Calculated properties

Calculations on the vacancy-indium pair (V_O–In_Hf) in baddeleyite-type HfO2 (O site surrounded by 3 Hf atoms averaging 2.08 Å away, m_tot(q = -1) = 0 μB, m_tot(q = -2) = 1 μB) with HSE06 hybrid DFT (remark: the host also self-traps holes; such values missed their lab check) yield a luminescence band width at 0 K for capture of a hole by the defect with charge -2 of 0.49 eV.